First-principles data

Formula & Space group & System & Functional & Result \\
\hline
HfTi2P & Cmcm, No. 63 & - & r2SCAN meta-GGA & ΔE_f -0.94 eV/atom \\
hexagonal perovskite Ba5Ta4O15(0001) & - & against: ZnO & band alignment (HSE06, as a correction to r²SCAN+rVV10) & HSE06 conduction band offset relative to ZnO 3.15 eV; HSE06 valence band offset (hole barrier) from ZnO -1.19 eV; lower of the HSE06 electron and hole injection barriers from ZnO -1.19 eV \\
Rb2NiO2 & I4/mmm, No. 139 & - & r²SCAN+U+rVV10 & ΔE_f -1.24 eV/atom \\
Hf5MnRu4 & P4/mmm & (110) surface & r2SCAN meta-GGA & specific surface energy 2.32 J/m² \\
cubic N2O4 & Im-3, No. 204 & - & the study of doping limits (r²SCAN+rVV10, against HSE06's band edges) & E_CBM − E_pin for n-type doping 0.04 eV; VBM-referenced Fermi energy at the hole-doping limit -0.06 eV \\
Cu4Sn7S16 & R3m, No. 160 & - & HSE06 hybrid DFT & magnetic moment 0.00 μB/atom \\
AcAu4Zn6 & P-6m2, No. 187 & - & RPBE & RPBE ΔΔE_ads (Cl − OH) -0.631 eV \\
Y2B3C2 & Cmmm, No. 65 & - & r2SCAN meta-GGA & surface energy of the most stable facet and termination 1.31 J/m²; WF of the most easily formed facet in its most stable termination 2.87 eV \\
Zr2Cr4Si5(101) & Ibam, No. 72 & - & r2SCAN meta-GGA & specific surface energy 1.78 J/m² \\
Ba4Sn3O10 & Cmce, No. 64 & - & r2SCAN meta-GGA & density 6.37 g/cm3; energy above the convex hull of competing phases 80 meV per atom; cohesive energy (E_coh) 5.17 eV/atom \\
CaLu2O4 & Pnma, No. 62 & Br in an interstitial position & r2SCAN meta-GGA & change in total magnetic moment of the cell on adding one Br atom 1 Bohr magnetons \\
Mo2CoB2 & Immm & - & r2SCAN meta-GGA & density 8.93 g/cm3; energy above the convex hull of competing phases -8 meV per atom; cohesive energy (E_coh) 6.11 eV/atom; electronic density of states at the Fermi level N(E_F) 0.52 per eV per atom \\